Ba₂MnCu₂O₅ [Cmmm, orthorhombic] was studied in PBE+U, where its formation energy from the elements equals -1.94 eV atom⁻¹. La2GaScO6 [P4/mmm] (at 10 GPa) was studied in DFT (LDA), where its a-axis length equals 3.876 angstrom, its cell parameter along the c axis equals 7.641 angstrom, its mass density equals 7.067 g/cm3 and its nearest-neighbor distance averaged over all atoms equals 2.060 angstrom. LiSc₂Ga₂ [P4/mbm, tetragonal] ((100) in-plane biaxial strain of +1.2%) was studied in PET-OMat-S (machine-learned potential), where its ΔE vs. the undeformed cell equals 1.440 meV/atom and its average in-plane stress (tensile positive) equals 0.924 GPa. Within DFT-PBE, Pd2CoNiO4 [C2/m] is found to have an a-axis length of 12.06 angstrom, a b lattice parameter of 2.873 angstrom, a cell parameter along the c axis of 5.022 angstrom, a mass density of 7.608 g/cm3, a nearest-neighbor distance averaged over all atoms of 1.941 angstrom and a β (conventional cell) of 98.15 degrees. Within DFT-PBE, PbNiCl₄ [C2/m, monoclinic] ((100) in-plane biaxial strain of -3%) is found to have a largest local spin magnetic moment μ_spin of 1.468 Bohr magnetons. T-lanthanum cuprate [I4/mmm, tetragonal] (ε_[001] = +1%, uniaxial) was studied in DFT (LDA), where its electronic density of states near the Fermi level (within about 0.2 eV) equals 0.159 states/eV per atom. Within PET-OMAD-S (machine-learned potential), Rb₂SeBr₆ [Fm3̄m, cubic] is found to have a longitudinal sound speed in the polycrystalline material of 2.281 km s⁻¹, a transverse wave speed cT in a polycrystalline solid of 1.287 km s⁻¹ and an elastic-constant Debye temperature TD of 134.4 K. SrHg₄S₅ [R3̄m, rhombohedral] was studied in PET-OMAD-S (machine-learned potential) (remark: without LO-TO splitting), where its highest Γ-point phonon frequency equals 252 cm-1.